Task: estimate the rev-vdW-DF2 result for CH3Cl adsorbed on Al/Sc-terminated Al3Sc(111).
Answer: minimum adsorbate–surface Cl–Sc distance 2.70 Å, r(C–H) within the adsorbate 1.09 Å and r(C–Cl) within the adsorbate 1.82 Å